* BaScSiF (P4/nmm, no. 129), +1.5% (100) biaxial strain, out-of-plane dimension fixed: r²SCAN energy relative to the unstrained structure 3.553 meV/atom, mean in-plane stress (negative in compression) 1.460 GPa
* Sc3In3Al2N8 (P2/m, no. 10), under uniaxial strain of -3% in the [010] direction: r²SCAN energy relative to the unstrained structure 11.46 meV/atom, σ (uniaxial, tension positive) -11.31 GPa
* ordered GeS1.5Se0.5 (Pm, no. 6), under biaxial strain of -1% in the (100) plane: rVV10 energy relative to the unstrained structure 2.085 meV/atom, mean in-plane stress (negative in compression) -1.609 GPa
* InAlP2 (I-42d), -1.5% biaxial strain in the (001) plane: LAK energy relative to the unstrained structure 4.197 meV/atom, mean in-plane stress (negative in compression) -1.842 GPa